Task: estimate the DFT (r2SCAN) result for Rh₂SiSb [P2₁/m].
Answer: calculated band-gap energy (incl. SOC) 0.00 eV

Task: estimate the hybrid DFT (HSE06) result for La6BiSb3As2 [C2/m].
Answer: calculated band-gap energy (incl. SOC) 0.00 eV

Task: estimate the DFT (r2SCAN) result for Ti₃BiN [Cmcm].
Answer: calculated band-gap energy (incl. SOC) 0.00 eV

Task: estimate the DFT (r2SCAN) result for YbNi₄Ga [Cmmm].
Answer: calculated band-gap energy (incl. SOC) 0.00 eV